Calculated properties

crystal, space group, method, pressure coefficient dν/dP of the highest optical mode at Γ [cm⁻¹ per GPa], mode Grüneisen parameter of the highest-frequency zone-center phonon, pressure slope dν/dP of the highest-wavenumber Raman band [cm⁻¹ per GPa], lowest mode Grüneisen parameter among Γ-point phonons above 50 cm⁻¹, bulk modulus under hydrostatic pressure [GPa], maximum zone-center phonon frequency without the nonanalytic correction [cm⁻¹]
Rh4BeSi2, Pnma, r2SCAN, 3.21, 1.67, 3.22, 1.16, 230, 441